1. silver(II) fluoride in I4/mcm, tetragonal: PET-MAD-S 1.6 (machine-learned potential) formation energy per atom -1.32 eV/atom [experiment: AgF2 (Pbca): formation enthalpy -354 kJ/mol (298.15 K)]